Simulation summary

Q: What does DFT (r2SCAN) give for ZnMgRb₂F₆ (space group P4/mmm, No. 123)?
A: The rigidity modulus is 45 GPa and the elastic modulus (E) is 113 GPa.

Q: What does DFT (LDA) give for Hf2HgN (space group Cmcm)?
A: The ΔHf is -1.22 eV atom⁻¹.